Formula, Space group, Method, Result
CuNiBa2N, P4/mmm, r2SCAN meta-GGA, electron occupation of the 2p subshell per nitrogen atom 4.4; mean energy of the filled nitrogen 2p states measured from the Fermi level -3.87 eV
CeO2H2Cl, P21/m, r2SCAN+U, hull distance 0.0 meV per atom; mass per unit volume 4.43 g/cm³
shandite-type SnInCo3S2, -, r2SCAN meta-GGA, volume per atom 15.4 Å³ per atom
TiZrHf2N4, P2/m, r2SCAN meta-GGA, CIELAB lightness L* 92; color coordinate a* -2; CIELAB yellow-blue coordinate b* 13; C* 13
ZrPbO4, I41/a, r2SCAN meta-GGA, K_0 172 GPa
FeMn3La2Si4, P-4m2, r2SCAN meta-GGA, total magnetic moment per atom 0.27 μB per atom
HgGdFrS3, Cmcm, r2SCAN+rVV10, hole effective mass along a 0.70 m_e; effective mass of holes in the c direction 1.9 m_e; hole eff. mass (b direction) 4.1 m_e
Rb2Co(SO4)2·6H2O Tutton's salt, -, r2SCAN+U, E(VB) − E(VB−1) in the spin channel of the valence-band maximum 0.00 eV; energy distance to the opposite-spin VBM 0.32 eV